Calculated properties

Formula  Space group  Method  Density of states within about 0.2 eV of the Fermi level [states/eV per atom]  Mean Fermi velocity [10⁵ m/s]
TaMoN  R3m  PW91  0.626  3.809